{"formula": "oxygen vacancy in amorphous Ga2O3", "case": "180-atom sample no. 4", "xc": "HISS", "remark": "a learned potential made the glass; not checked against measurements; corrected for the glass's own relaxation", "trap depth below E_C of the (+2/0) level, with the energetically preferred site taken for each charge [eV]": 0.56}
{"formula": "the reaction Mo(s) + MoOCl3(g) → 3/2 MoCl2(s) + 1/2 MoO2(s)", "xc": "optB88-vdW//rev-vdW-DF2", "remark": "this method missed its lab check, putting depositions too far uphill", "E_elec(products) − E_elec(reactants) [eV]": -2.76, "ΔG_rxn (200 °C, each gas at 1 bar) [eV]": -1.45, "ΔG_rxn (300 °C, each gas at 1 bar) [eV]": -1.20, "ΔG_rxn (400 °C, each gas at 1 bar) [eV]": -0.94}
{"formula": "gas-phase dissociative ionization e⁻ + Ta(NtBu)(NEt2)3 → Ta(NtBu)(NEt2)2⁺ (rearranged) + NEt2 + 2 e⁻", "xc": "ωB97M-V//ωB97X-D3(BJ)", "remark": "not checked against measurements", "thermochemical threshold at 0 K [eV]": 9.63}
{"formula": "gas-phase ion-pair formation e⁻ + BEt2Cl → BEtCl⁺ + C2H5⁻ + e⁻", "xc": "ωB97M-V//ωB97X-D3(BJ)", "remark": "not checked against measurements", "thermochemical threshold at 0 K [eV]": 11.07}
{"formula": "OH⁻-induced Si–H bond rupture in SiH2(SiH3)-H (a molecular model of silicon) in aqueous media", "case": "3 further explicit waters, etchant at 1 mol/L, associative path", "xc": "r2SCAN-D4/SMD//B3LYP-D4", "remark": "this method missed its lab check", "relative Gibbs energy of the pre-reactive complex (25 °C, separated reactants as zero) [kJ mol⁻¹]": 28.2, "first transition-state free energy referenced to the reactants at infinite separation (silicon–oxygen bond formation, 25 °C) [kJ mol⁻¹]": 48.7, "Gibbs free energy at 25 °C of adduct intermediate Int1 referenced to the infinitely separated reactants [kJ mol⁻¹]": 37.9, "ΔG‡(TS2) with respect to the separated reactants for Si–H bond scission at 25 °C [kJ mol⁻¹]": 61.2, "ΔG(separated reactants → Int2) at 25 °C, with the bond cleaved and a new substituent on the central atom [kJ mol⁻¹]": 43.3, "G(product complex) − G(separated reactants) at 25 °C [kJ mol⁻¹]": -63.1}
{"formula": "supported Rh_3 cluster on bare TaC(100)", "case": "lowest form found, unreacted with the surface", "xc": "r2SCAN+rVV10", "remark": "this method missed its lab check", "binding energy per atom relative to isolated adatoms (positive = bound) [eV]": 0.44, "ΔE for detaching one adatom to infinite separation on the surface [eV]": 0.68, "E_form per atom (vs. bulk metal) [eV]": 0.62, "E_b = (E_slab + n E_atom − E_cluster/slab)/n [eV]": 5.16}
{"formula": "gas-phase reaction Pd(acac)2 + NH3 → Pd(NH2)(acac) + Hacac", "case": "acac: acetylacetonato", "xc": "ωB97M(2)//PBE0-D3(BJ)", "remark": "not checked against measurements", "ΔH_rxn at 298 K [kJ mol⁻¹]": 176.9}
{"formula": "a-Si3N4 surface at coverages of 4.3 nm⁻² for NH2 and 4.3 nm⁻² for NH", "case": "etch step (*N)3Si(NH2) + HF(g) → (*N)3SiF + NH3(g) (HF replacing NH2), at the Si that starts bonded to N at 1.73, N at 1.73, N at 1.79 and N at 1.79 Å, whose 1.73 Å bond breaks, 1.16 nm² cell", "xc": "r2SCAN+rVV10", "remark": "this method missed its lab check on barriers; its edge-sharing tetrahedra may be unusually reactive; one patch of a glass that a learned potential made; one site of one small amorphous model; the surface is metastable, as it has a lower form", "activation barrier relative to the adsorbed reactants [eV]": 1.12, "energy of the transition state with respect to the infinitely separated reactants [eV]": 0.11, "E_a,rev (from adsorbed products) [eV]": 1.69}